First-principles data

Compound	Case	Method	Remark	NQCC C_Q for Ga-71 [MHz]	EFG asymmetry parameter η
melt-quenched amorphous InGaZnO$_4$ (quench rate 3 K/ps)	Ga atom (bonded to 4 O; 2.57 Å from the defect) at interstitial H (charge +1; as a hydroxyl; nearest metals Ga at 2.5 Å, Ga at 2.6 Å, In at 2.6 Å, In at 2.7 Å and In at 2.7 Å)	DFT (r2SCAN)	such values missed their lab check; a learned potential made the glass	10.8	0.63